Compound & Case & Method & Net magnetic moment [μB per atom] \\
\hline
alpha-TeVO₄(001) surface & t_film = 18.1 Å & DFT-PBEsol & 0.17 \\